First-principles data

Ag2InMg2, film, in (100) orientation,, roughly 8 angstroms thick, using the ordered phase's crystallographic axes; HSE06; theoretical energy gap: 0.0 eV
triclinic Mg5Se5SrTe (space group P1, No. 1); PBEsol; effective mass of electrons: 0.35 m0
Ti4Mo (space group I4/m), (100) surface, 3.6 Å film; r2SCAN; density of states N(E) averaged over approximately EF ± 0.2 eV: 1.932 states/eV per atom
(001) orthorhombic Ca2GeS4 surface (space group Fddd, No. 70), 3.8-Å-thick slab; HSE06; E_vac − E_VBM: 6.6 eV
Nb2CSSe (space group P3m1), sheet, 3 layers; rVV10; cleaving energy: 0.6 J/m2
(110) tetragonal AuNb8 surface (space group I4/mmm, No. 139), 20.5-Å-thick slab; PBEsol; surface energy σ: 2.7 J/m2
orthorhombic Cd3MgSeTe3 (space group Pmm2, No. 25), neutral missing tellurium atom (site 1 of 3), 32-atom supercell, referenced to the pure elements; vdW-DF-cx (remark: doubtful: it includes the strain energy of another functional's geometry); formation energy: 2.5 eV
(11-20) hexagonal AgAl2PtTi2 surface (space group P-6m2, No. 187), 8.8-Å-thick slab; HSE03; work function φ: 4.7 eV
tetragonal LaSbY (space group P4/nmm, No. 129); HSE06; theoretical energy gap: 0.0 eV
monoclinic F6InPt (space group C2/m, No. 12), nanosheet, thickness 1 layer; r2SCAN+D3(BJ); formation energy per atom: -1.9 eV/atom
(110) orthorhombic GaHf2Zn2 surface (space group Cmmm, No. 65), 4.0-Å-thick slab; PET-MAD-S 1.6 (machine-learned potential); surface energy σ: 1.8 J/m2
trigonal Br6LiRb2Rh (space group P-3m1, No. 164); PBEsol; min. optical phonon freq. at Γ (imag. as negative): 25.39 cm-1